1. the reaction CH3OH* → CH3O* + H* on Ir(211) precovered with 9.1 CO per nm², 1.09 nm² cell: optB88-vdW//rev-vdW-DF2 (remark: not checked against measurements) reaction energy (each species adsorbed separately) 0.47 eV